Simulation summary

| crystal | symmetry | system | functional | remark | S at carrier concentration 1e+18 cm⁻³ and T = 300 K [μV K⁻¹] | S at carrier concentration 1e+19 cm⁻³ and T = 300 K [μV K⁻¹] | S at carrier concentration 1e+20 cm⁻³ and T = 300 K [μV K⁻¹] | S at carrier concentration 1e+21 cm⁻³ and T = 300 K [μV K⁻¹] |
|---|---|---|---|---|---|---|---|---|
| Cu1 K1 O2 | Cmcm | valence-band holes | r²SCAN + SOC | The undoped crystal's own electrons and holes change the coefficient by 10 μV/K or more up to 10¹⁸ per cm³ at 900 K, and the second set's often at heavier doping and lower temperature too. Those values hang on the gap, and on giving electrons and holes the same relaxation time. r2SCAN usually makes a gap too narrow. HSE06 gives these bands a gap of 2.97 eV | 744 | 545 | 348 | 159 |